DFT results

compound & symmetry & system & method & remark & result & measured \\
\hline
aluminium fluoride & Fd-3m, #227 & temperature: 300 & Boltzmann equation in PET-MAD, on a structure that the potential relaxed and DFT didn't & - & average phonon thermal conductivity at 300 K from Boltzmann transport with an ML potential 13.43 W/m·K; MLIP-BTE lattice thermal conductivity κL in the best-conducting direction at 300 K 13.43 W/m·K; phonon thermal conductivity κph in the direction where it is lowest, from the Boltzmann equation with an ML potential at 300 K 13.43 W/m·K; max-to-min anisotropy ratio of the phonon thermal conductivity at 300 K from BTE calculations with a machine-learned force field 1.00; average lattice thermal conductivity without isotope scattering at 300 K from the Boltzmann transport equation with a machine-learned interatomic potential 13.43 W/m·K; avg. phonon linewidth/frequency (300 K, BTE, ML potential) 1.04 % & AlF3 (phase not stated): thermal conductivity = 0.31 W/(m K) (cross-plane, 0.194-0.544 um film on sapphire) \\
Sr4HgMn2O9 & P321, #150 & (10-10) facet & r2SCAN+U & - & surface formation energy 1.12 J/m² & - \\
Zn2Pt2SnO8 & P-1 & no spin & DFT (r2SCAN) & - & mean atomic volume 12.0 Å³/atom & - \\
Zn3Mn2FeSn6N12 & I-4, #82 & - & DFT (r2SCAN) & the magnetic order is undecided & total magnetic moment per atom 0.24 μB per atom & - \\